Formula, Symmetry, Case, expt., Method, Remark, Result
BaCdPt, "P4/nmm, tetragonal", -, -, SOGGA, doubtful, average DOS within approximately ±0.2 eV of the Fermi level 0.309 states/eV per atom
TaCr8, "I4/mmm, tetragonal", -, -, BLYP, -, average DOS within approximately ±0.2 eV of the Fermi level 0.623 states/eV per atom
AuSi4, Ccce, -, -, HSE06, "doubtful: the k-mesh, or the interpolation on it, may be too coarse", average DOS within approximately ±0.2 eV of the Fermi level 0.313 states/eV per atom
WHfSi3C5, P3m1, -, -, r2SCAN, -, average DOS within approximately ±0.2 eV of the Fermi level 0.307 states/eV per atom
FeB2, Pmmn, -, -, vdW-DF-cx, -, average DOS within approximately ±0.2 eV of the Fermi level 0.297 states/eV per atom
1T-NbSe2, "P-3m1, trigonal", +4.5% shear deformation between [0001] and [11-20], -, LDA, -, average DOS within approximately ±0.2 eV of the Fermi level 0.609 states/eV per atom; average electron speed at the Fermi level 4.537 10⁵ m/s
C49 ZrSi2, -, -, "Young's modulus 259.97 GPa, Poisson's ratio 0.22", r2SCAN, -, average DOS within approximately ±0.2 eV of the Fermi level 0.233 states/eV per atom; G_VRH 99.87 GPa; VRH Young's modulus 238.5 GPa; Poisson's ratio νH in the Hill approximation 0.194; longitudinal sound velocity vl (polycrystalline) 7.349 km/s; isotropic aggregate VS 4.528 km/s
ScTe, "P63/mmc, hexagonal", (0001) plane strained biaxially by -1%, -, PBEsol, -, "average DOS within approximately ±0.2 eV of the Fermi level 0.553 states/eV per atom; E_strained − E_unstrained 1.166 meV per atom; average in-plane normal stress (+ tensile, − compressive) -0.794 GPa"